{"compound": "Ag2TiCl6", "space_group": "R-3", "method": "rev-vdW-DF2", "remark": "without LO-TO splitting", "highest zone-center phonon [cm⁻¹]": 313}
{"compound": "KWOsO6", "space_group": "P312", "method": "PET-OMat-S (machine-learned potential)", "remark": "without LO-TO splitting", "highest zone-center phonon [cm⁻¹]": 747}
{"compound": "HfZrIr2Co2Tl2", "space_group": "P-4m2", "method": "MACE-MPA-0 (machine-learned potential)", "remark": "without LO-TO splitting", "highest zone-center phonon [cm⁻¹]": 185}
{"compound": "TiMoSi2C4", "space_group": "P3m1", "method": "DFT-PBEsol", "remark": "without LO-TO splitting", "highest zone-center phonon [cm⁻¹]": 758}